Simulation summary

[r2SCAN with HSE06 band edges] HfSi3/amorphous HfO2 (remark: a learned potential made the glass; doubtful): hole Schottky barrier = 4.00 eV
[r²SCAN] W7ReC8 in P-6m2: energy released upon reaction with solid Ni = 0.02 eV per Ni atom, first-step mass gain due to Ni uptake = 1.2 %
[r2SCAN+rVV10 with HSE06 band edges] rhombohedral AlF3(11-20) with a trigonal BeF2(10-10) overlayer, lattice match 2: valence-band edge of BeF2 above that of AlF3 = -0.337 eV, conduction-band edge of BeF2 above that of AlF3 = -0.0175 eV
[r2SCAN+rVV10 with HSE06 band edges] cubic GaSb(110) with a cubic LiI(100) overlayer: valence-band edge of LiI above that of GaSb = -1.98 eV, conduction-band edge of LiI above that of GaSb = 2.37 eV
[LDA] Be2OsNi2Tm in No. 65 (remark: 4f moments left out): magnetization M = 0.00 μB per atom
[r2SCAN+rVV10] HfS2 on WSeS: interfacial binding energy (Eb) = 15.6 meV/Å², vdW gap width = 3.34 Å, interface dipole barrier = 0.0207 eV
[r2SCAN+rVV10] rhombohedral Ni3C(01-12) on a tetragonal SnO2(100) substrate (remark: this method failed a lab check: work of separation): W_sep = 2.16 J m-2
[r²SCAN] ordered In0.8Ga0.2N in No. 4: shear modulus μ = 65 GPa, Young's modulus = 171 GPa
[r2SCAN+rVV10 with HSE06 band edges] bilayer with PdSe2 on top of MoS2 (remark: this method failed a lab check: barrier for holes): valence-band edge of MoS2 above that of PdSe2 = -0.230 eV
[r2SCAN+rVV10] P63mc AlN(0001)A on F-43m GaN(111)B, fit 3: W_sep = 5.96 J m-2, shortest nearest-neighbor distance across the interface = 1.90 Å, potential step due to the interface dipole = 0.217 eV
[r²SCAN] Pt3Ba/amorphous Al2O3 (remark: a learned potential made the glass): vacuum work function of the separated metal slab = 2.00 eV, rigid work of separation = 1.23 J m-2
[r²SCAN] YMgIr in P-62m, (10-10) surface: vacuum work function = 3.05 eV
[r2SCAN+rVV10] cubic V3Si(100) on a tetragonal ZrAl3(001) substrate: W_sep = 3.48 J m-2, shortest nearest-neighbor distance across the interface = 2.44 Å, contact potential difference = -0.663 eV
[r2SCAN+rVV10 with HSE06 band edges] cubic TaN(100) on a cubic Li2O(111) substrate (remark: this method failed a lab check: a barrier's change between two metals on one substrate): electron Schottky barrier = 3.07 eV, hole Schottky barrier = 3.60 eV
[r2SCAN+rVV10] Fm-3m SrF2(110) on Fd-3m Gd2Ti2O7(110): W_sep = 0.800 J m-2, shortest nearest-neighbor distance across the interface = 2.16 Å, potential step due to the interface dipole = -1.04 eV
[r²SCAN] TiBa2O4 in No. 139: calculated E_gap = 2.20 eV